Simulation summary

CaSnO3 (R-3) by HSE06 => κ_L along the highest-κ_L direction (BTE, HSE06, 300 K) 13.32 W/(m·K)
orthorhombic Pb2Ga2S5 (#61) by HSE06, with r2SCAN's spin-orbit correction => calculated bandgap of the photodiode absorber 1.97 eV
monoclinic Ca2HoTaO6 (001) (#14) by r2SCAN => specific surface energy 1.27 J m⁻²
orthorhombic Ac3AlS6 (#36) by HSE06, with r2SCAN's spin-orbit correction => calculated bandgap of the photodiode absorber 3.34 eV
monoclinic Ba2W3O10 (#12) by r2SCAN+rVV10 => V/N 13.4 A^3/atom
rhombohedral Zr4CN3 (#166) by r2SCAN => plasma energy ħω_p (r2SCAN) 6.98 eV, r2SCAN resistivity of a square wire of width 8 nm at 300 K 26.2 uOhm cm, phonon-limited resistivity at 77 K from the Ziman formula (r2SCAN) 1.47 uOhm cm, Drude relaxation time at 300 K 5.93 fs, phonon-limited (1/ρ)(dρ/dT) at T = 300 K from r2SCAN 0.437 % per K, resistivity anisotropy ρ_max/ρ_min (r2SCAN) 1.29
triclinic NiV2O4(SO3)2 (#2) by r2SCAN+U => rigidity modulus 49 GPa, Young's modulus E 122 GPa
PdSeS (P212121), temperature: 600, bands: hse06, doping: 19 by Boltzmann transport with scattering in proportion to the density of states (r2SCAN's bands fitted to HSE06's, with spin-orbit coupling) => Seebeck coefficient α at 600 K for 10¹⁹ cm⁻³ electron doping with relaxation time τ ∝ 1/DOS -345 μV K⁻¹, S (p = 10¹⁹ cm⁻³, T = 600 K, 1/τ ∝ DOS) 356 μV K⁻¹
orthorhombic W2BeB (#38) by r2SCAN => formation enthalpy -0.38 eV atom⁻¹
cubic Ga4BiAs3 (#215) by r2SCAN+rVV10 => width of the hyperbolic energy window 0.00 eV, chroma 1, L* 69, CIE a* 1, b* value -1, total solar absorptance of a smooth, flat surface 61 %
hexagonal CaGaGe (#194) by r2SCAN => bulk elastic modulus 55 GPa
monoclinic Ca2P2Se6 (#14) by r2SCAN => largest eigenvalue of κ_lat (r2SCAN, phonon BTE, T = 300 K) 0.99 W/(m·K)
tetragonal Li4LaGe2 (#136) by r2SCAN => net magnetization 0.00 Bohr magnetons per atom
ErAu2In (Fm-3m) by r2SCAN => E_p,mid/E_p,max of the three principal plasma energies 1, total solar absorptance of a smooth, flat surface 26 %, visible light transmittance of a film 10 nm thick 36 %, −Re(ε)/Im(ε) at a wavelength of 350 nm 0.00, reflectance at 350 nm 32 %, difference in %R between polarizations (λ = 350 nm) 0 points
orthorhombic Ag2Au3Zn3 (#71) by Meep, on r2SCAN => wire-grid PER at 193 nm 11.7 dB, transmission of the wire grid at 193 nm 23 %
hexagonal Zn2V3O8 (#186) by r2SCAN+U => volumetric mass density 4.99 g/cm^3, signed distance to the hull of all other phases (positive above) 35 meV/atom
tetragonal Zr3Al2O (#127) by r2SCAN => volumetric mass density 5.40 g/cm^3, signed distance to the hull of all other phases (positive above) 177 meV/atom, cohesive energy E_c 5.67 eV atom⁻¹, DOS at the Fermi level 0.23 per eV per atom
kesterite Ag2ZnGeS4 (#82) by r2SCANh => calculated energy gap 2.16 eV; vs experiment: Ag2ZnGeS4 (phase not stated): band gap 2.5 eV (powder)
monoclinic BiGaSe3 (#11) by strained cells' stresses (r2SCAN+rVV10) => AMSET input longitudinal modulus 36 GPa
tetragonal Ta3Mn2 (#123) by r2SCAN => formation enthalpy -0.08 eV atom⁻¹
TiVSnC (P63mc) by r2SCAN (remark: the magnetic order is undecided) => net magnetization 0.00 Bohr magnetons per atom
orthorhombic Rh3Te2 (#63) by Ziman's formula (on r2SCAN's electron-phonon coupling, with PBEsol's spin-orbit correction) => d ln ρ_e-ph/dT at T = 300 K (r2SCAN, SOC-corrected where applicable) 0.349 % per K
scheelite-type BaWO4 by G0W0 with spin-orbit coupling => calculated energy gap 7.31 eV
tetragonal Al2CTe (#122) by HSE06 => net magnetization 0.00 Bohr magnetons per atom
AuSi (Cmcm) by r2SCAN => spin polarization of the current (negative for minority spin) 0.00 %, ħω_p (minimum over directions) 0.86 eV, highest Drude plasma frequency along any direction 1.48 eV, ρλ figure of merit 184.5 10⁻¹⁶ Ω m², resistivity × electron MFP, best axis 136.5 10⁻¹⁶ Ω m², resistivity × electron MFP, worst axis 347.2 10⁻¹⁶ Ω m²
rhombohedral AgAsO3 (#148) by HSE06 => calculated minimum vertical gap between the valence and conduction bands 2.21 eV
orthorhombic Ho3S4 (010) (#65) by r2SCAN => specific surface energy 0.65 J m⁻²
orthorhombic Ba2ZnP2 (#72) by HSE06 => calculated minimum vertical gap between the valence and conduction bands 1.39 eV, calculated SOC-corrected band gap 1.21 eV
tetragonal GaSiO3 (#96) by HSE06 => calculated minimum vertical gap between the valence and conduction bands 4.88 eV
rhombohedral KCu3Te3 (#148) by r2SCAN => net magnetization 0.00 Bohr magnetons per atom
monoclinic HgBe2Se3 (#9) by AMSET without the carriers' screening of phonons (r2SCAN's bands fitted to HSE06's, with spin-orbit coupling) => hole mobility at 900 K (AMSET) 5 cm²/(V s), (S²σ)_max for hole doping (AMSET, T = 900 K) 8.1 μW/(cm K²), AMSET-predicted Seebeck coefficient α at n_h = 10¹⁹ cm⁻³ and T = 900 K 470 μV K⁻¹, dimensionless figure of merit at 900 K, optimized over hole concentration, for an assumed phonon thermal conductivity 0.53, hole drift mobility along the second-best axis at T = 900 K from AMSET 4 cm²/(V s), hole POP scattering rate at 900 K (undoped crystal) 351.2 per ps
orthorhombic HoCd3Pb (100) (#74) by r2SCAN => work function φ 3.75 eV